First-principles data

1. Au7W (#225): PET-OMat-S (machine-learned potential) longitudinal speed of sound in a polycrystal 3.085 km/s, transverse speed of sound in a polycrystal 0.969 km/s, elastic Debye temperature 126.0 K
2. Ni4Nb2TaHfSi8 (#107), opposite spins on successive (101) layers: HSEsol magnetic moment 0.06 μB/atom